Formula; Symmetry; Case; Functional; net magnetic moment of the simulation cell (spin only) [μB]; Largest local spin magnetic moment μ_spin [μB]
BaCF; C2/m, #12; substitutional B impurity at the C site, 1 in 8; r2SCAN+D4; 1; 0.187